In experiments on Nd2W3O12 (C2/c), the formation enthalpy is -2.7926 eV/atom. HSE06 predicts that Nd2W3O12 (space group C2/c) has an energy of formation of -2.66 eV per atom. r2SCAN+rVV10 gives LiC4 (space group R-3m) a density of 2.49 g/cm³, an energy above competing phases of 118 meV/atom, a cohesive energy of 6.41 eV/atom and a states at Fermi level of 0.16 per eV per atom. r2SCAN+rVV10 gives the (0 0 1) surface of MgCd2BeS4 (space group I-4) a surface energy of 0.91 J/m². r2SCAN predicts that NiIr3Zn4 (space group Im-3m) has a net moment of 0.08 μB per atom. r2SCAN+rVV10 gives PbTiI6 (space group C2/c) a volume of 38.9 Å³ per atom. Experiment gives V2O5 (Pmmn) a bulk modulus of 50 GPa. r2SCAN+U+rVV10 predicts that β-divanadium pentoxide has a bulk modulus of 88 GPa. r2SCAN predicts that the (1 1 1) surface of Mn6SiB2 (space group Immm) has a work function of 4.54 eV. r2SCAN predicts that the (100) surface of Ca15Sc(BO3)(SeO3)15 (space group P1) has a surface energy of 0.26 J/m². r2SCAN+rVV10 predicts that the (1 1 0) surface of TlTaO3 (space group Pm-3m) has a surface energy of 0.98 J/m². band alignment in G0W0 (on r2SCAN's bands) gives the (0001) surface of K2SrO2 (space group P-3m1) an ionisation energy by G0W0 at the most stable face of 2.74 eV and an electron affinity by G0W0 of -1.16 eV. r2SCAN gives Mg6ScZr5N12 (space group I-4m2) a bulk modulus of 192 GPa. r2SCAN predicts that Zn3ScN3 (space group P-3m1) has a volume of 11.5 Å³ per atom. As measured, Y3Ni2 (P41212) has a density of 5.52 g/cm³ (X-ray density, X-ray diffraction). r2SCAN gives Y3Ni2 (space group C2/m) a density of 5.62 g/cm³, an energy above competing phases of 5 meV/atom, a cohesive energy of 4.63 eV/atom and a states at Fermi level of 0.80 per eV per atom. r2SCAN predicts that Ba3Si2Po6 (space group R-3c) has an energy of formation of -0.99 eV per atom. r2SCAN predicts that ZrGeAs (space group P4/nmm) has an energy of formation of -0.81 eV per atom. r2SCAN predicts that the (31-2) surface of WMo2Al8 (space group C2/m) has a work function of 4.57 eV. r2SCAN gives LiVO2 (space group Fd-3m) a bulk modulus of 144 GPa. r2SCAN predicts that the (2 1 1) surface of LaCrB4 (space group Pbam) has a surface energy of 1.99 J/m². PBEsol, with the gap widened to HSE06's predicts that CsGaSe2 (space group C2/c) (carriers: holes) has an electronic permittivity with the gap widened to HSE06's of 3.9 and a static permittivity with the gap widened to HSE06's of 10.2. r2SCAN predicts that the (1 0 0) surface of Cs3TiS3 (space group Cmce) has an ionization potential of 1.29 eV. r2SCAN gives Zr3Ru12AlC4 (space group Cmmm) a density of 9.74 g/cm³, an energy above competing phases of 69 meV/atom, a cohesive energy of 6.64 eV/atom and a states at Fermi level of 0.28 per eV per atom. PBEsol gives RbTlCa6Nb16O32 (space group P1) a mean surface energy of the equilibrium shape of 0.66 J/m², a share of the equilibrium shape on its main form of face of 73 %, a flatness of the equilibrium shape of 5.18, an elongation of the equilibrium shape of 1.01, a sphericity of the equilibrium shape of 0.60 and a formation energy of a 5 nm particle of -2.571 eV per atom. When SiO2 (α-quartz, P3121) is measured, the electronic permittivity is 2.4. r2SCAN predicts that stishovite (SiO2) (space group P42/mnm) has an electronic permittivity of 3.26, a lowest optical vibration at Γ of 232 cm⁻¹ and a highest vibration at Γ, with the longitudinal shift of 1060 cm⁻¹. r2SCAN predicts that the (001) surface of Ca2Mg9Rh4 (space group I4/mmm) has a surface energy of 0.93 J/m².